DFT results

formula & symmetry & functional & result \\
\hline
YRh3C & Pm-3m & r2SCAN & theoretical E$_{g}$ 0.0 eV \\
GaAl$_{3}$N$_{4}$ (gallium aluminum nitride) & Pm, no. 6 & a calculation of effective masses (r²SCAN on HSE06's structure, without spin-orbit coupling) & abs(E$_{c}$↑ − E$_{c}$↓) 0.00 eV; splitting between the lowest and next conduction bands at the conduction band minimum 2.08 eV; smallest separation ΔE$_{min}$ to the next band for near-edge hole states 0.00 eV; lowest hole effective mass in any crystal direction 1.08 m_e; m$_{h}$* along the heaviest direction 3.08 m_e; magnitude of the exchange splitting of the valence band edge 0.00 eV \\